Simulation summary

Zr₂Sr₃BaO₈ (Amm2); PBEsol (remark: doubtful: the cell and its end members may not have kept one structure); energy of mixing from Sr2ZrO4 and Ba2ZrO4 in the I4/mmm structure 6.550 meV/atom